Calculated properties

[ωB97M-V//ωB97X-D3(BJ)] gaseous BCl3(AsH3), name: (arsine)trichloroboron (remark: DFT may falsely share the charge between the ion's pieces): cation total energy change from the neutral's equilibrium geometry to its own (a weakly bound complex of fragments) = -1.18 eV
[ωB97M-V//ωB97X-D3(BJ)] gaseous Mg(O2CH), name: (formato)magnesium: energy change on structural relaxation of the cation after vertical ionization = -0.15 eV, anion relaxation energy (E_relaxed − E_neutral geometry) = -0.15 eV